DFT results

HSE06 predicts that a neutral zinc vacancy (site 3 of 4) in Mg3Zn8Sn in P3m1 (36 atoms/cell) has an electronic density of states near the Fermi level (within about 0.4 eV) of 0.278 states/eV per atom.